[r2SCAN meta-GGA] CdHg3Te4 in I-42m, +4.5% shear strain between [001] and [110]: lowest optical phonon frequency at Γ (imaginary shown as negative) = 17.61 cm^-1
[DFT (PBEsol)] InSbF6 in C2/m, +2.25% shear strain between [100] and [010]: energy relative to the unstrained structure = 0.286 meV/atom, shear component of the stress tensor = 0.224 GPa
[GFN1-xTB (tight binding)] InGa2Al3P6 in P3m1: G_H = 34.50 GPa, isotropic Young's modulus in the Voigt–Reuss–Hill (VRH) scheme = 89.04 GPa, elastic stiffness coefficient c11 = 119.7 GPa, elastic stiffness coefficient c12 = 50.36 GPa, elastic stiffness coefficient c13 = 37.49 GPa, elastic stiffness coefficient c33 = 147.5 GPa
[r2SCAN+D3(BJ)] ordered Hf0.5Zr0.5Se1.5Te0.5 in P3m1, -1.5% uniaxial strain along [1-100]: average transverse strain = 0.300 %
[r2SCAN+SOC] BeSiBiSb in Cc: calculated energy band gap = 0.2 eV
[HSEsol] ordered Sn0.2Ge0.8 in C2/m (remark: doubtful): calculated energy band gap = 0.3 eV
[DFT (PBEsol)] Cu2ZnSiS2Se2 in C2 (remark: without LO-TO splitting): top zone-centre optical mode = 473 cm^-1
[LDA+U] SrPbV2O8 in P-3: average ε_∞ = 4.139, n_∞ (orientational average) = 2.034, Δn (n_e − n_o) = -0.042
[PET-MAD-S 1.6 (machine-learned potential)] Cs2NaWF6 in Fm-3m: cell volume per atom = 17 A^3/atom
[DFT (PBEsol)] RuCu2Al4 in I4/mmm: cell volume per atom = 14 A^3/atom
[PET-OMAD-S (machine-learned potential)] NaHSe in P21/m: cell volume per atom = 19 A^3/atom
[PET-OMat-S (machine-learned potential)] AgNi2Y3 in P4/mmm (remark: without LO-TO splitting): top zone-centre optical mode = 172 cm^-1
[HSE06 hybrid DFT] CuRuAlCo in I4/mmm: calculated energy band gap = 0.0 eV
[mTASK] ZnBeTe2 in P-4m2, +1.5% uniaxial strain along [001], other dimensions held: calculated energy band gap = 2.7 eV
[DFT-LDA] TaTl2AgO4 in Cm: directional harmonic mean hole mass ⟨1/m_h*⟩⁻¹ = 1.782 m_0
[HSE06 hybrid DFT] ScCu3 in I4/mmm: calculated energy band gap = 0.0 eV